{"formula": "dimerized Si(100) (2×1) with a single H chemisorbed on every dimer atom", "case": "one impact of a neutral 5 eV H atom, polar angle 0°, aim 0.1 Å from highest Si, trajectory clearing H at 1.4 Å above the top by 0.58 Å and Si at the top by 0.10 Å, T_slab = 0 K, at F_max on the projectile", "xc": "r2SCAN meta-GGA", "remark": "not checked against measurements; one trajectory, not a mean", "E_pot relative to the resting slab plus the isolated projectile [eV]": 2.54}
{"formula": "Cl-terminated Si0.5Ge0.5(100)-(2×1) (one Cl per dimer atom)", "case": "one impact of a neutral 35 eV Ar atom, normal incidence, aimed at a point 0.1 Å from the middle of the widest gap between the top atoms, trajectory passing 1.85 Å from a Ge atom 1.2 Å below the top and 0.23 Å from a Ge atom 2.5 Å below the top, slab at 0 K, at peak force on the projectile", "xc": "RPBE on r2SCAN geometries", "remark": "not checked against measurements; one trajectory, not a mean", "E_pot relative to the resting slab plus the isolated projectile [eV]": 24.86}
{"formula": "bare monoclinic HfO2(-111)", "case": "one impact of a neutral 50 eV Xe atom, incident along the normal, aimed at a point 0.1 Å from the highest Hf atom, on a line that passes 1.69 Å from O at the top and 0.10 Å from Hf 0.9 Å below the top, slab at 0 K, at the moment of the greatest force on the projectile", "xc": "HSE06 on r2SCAN geometries", "remark": "not checked against measurements; one trajectory, not a mean", "E_pot relative to the resting slab plus the isolated projectile [eV]": 31.15}
{"formula": "α-quartz SiO2(0001) with 9.7 geminal silanols per nm², after adding 5.6 HCl per nm²", "case": "one impact of a neutral 25 eV Ar atom, incident along the normal, on a line that passes 1.41 Å from Cl 2.6 Å above the top and 1.92 Å from H 2.7 Å above the top, slab at 0 K, at the moment of the greatest force on the projectile", "xc": "RPBE on r2SCAN geometries", "remark": "not checked against measurements; one trajectory, not a mean", "E_pot relative to the resting slab plus the isolated projectile [eV]": 5.89}